Calculated properties

When Sc4Ca3O9 (R-3, no. 148) is calculated with r2SCAN+rVV10, the theoretical direct band gap is 4.331 eV.

When rhombohedral molybdenum disulfide ((0001) biaxial strain, ε = -2.4%) is calculated with rev-vdW-DF2, the theoretical direct band gap is 2.011 eV.

When ZnS (zinc sulfide) (P6222, no. 180) is calculated with DFT-LDA, the theoretical direct band gap is 1.437 eV. As measured, ZnS (sphalerite, F-43m) has a band gap of 3.6 eV.

We ran vdW-DF3-opt2 on HgZnSTe (I212121) (+0.75% uniaxial strain along [001]) (remark: doubtful: the gap is so narrow that the bands may be crossed or inverted) and found that its theoretical direct band gap is 0.099 eV.

When MgAl2Se4 (P-42m) is calculated with HSE12, the theoretical direct band gap is 3.611 eV.

We ran HSEsol on LiF2 (P-1, no. 2) and found that its theoretical direct band gap is 4.393 eV.

When Ti3GeO8 (Pmmm, no. 47) is calculated with MS1, the theoretical direct band gap is 1.857 eV.

When Al2ZnGeN4 (I-42m, no. 121) is calculated with HSE06 hybrid DFT, the theoretical direct band gap is 4.244 eV.